Simulation summary

We ran PBEsol on trigonal Tl$_{6}$AsPO$_{8}$ in No. 143 and found that its average electron effective mass is 0.42 m_0.
We ran PBEsol on Zn2GaAl in C2/m (at 12 GPa) (remark: without LO-TO splitting) and found that its highest Γ-point phonon frequency is 320 cm^-1.
We ran TM on orthorhombic rubidium potassium gallium fluoride RbKGaF$_{5}$ in No. 47 and found that its enthalpy of formation is -2.9 eV atom⁻¹.
When trigonal ordered HfS$_{1.5}$Te$_{0.5}$ in No. 156 is calculated with vdW-DF-C09, the enthalpy of formation is -1.6 eV atom⁻¹.
We ran rVV10 on rhombohedral ordered Zr$_{0.75}$Ti$_{0.25}$S$_{2}$ in No. 166 (8 GPa) (remark: without LO-TO splitting) and found that its highest Γ-point phonon frequency is 359 cm^-1.
When orthorhombic MgCd$_{2}$S$_{2}$Se in No. 44 is calculated with PBEsol+D3(BJ), the mean atomic volume is 24 Å3/atom.
When trigonal barium hafnium vanadium oxide BaHfV$_{2}$O$_{8}$ in No. 164 (biaxial ε$_{∥}$ = +1%, (10$\bar{1}$0) plane) is calculated with PBEsol (remark: without LO-TO splitting), the highest Γ-point phonon frequency is 970 cm^-1.
We ran r²SCAN+SOC on Ti4AuInN2 in P-6m2 and found that its DOS within ~0.2 eV of E$_{F}$ is 0.515 states/eV per atom.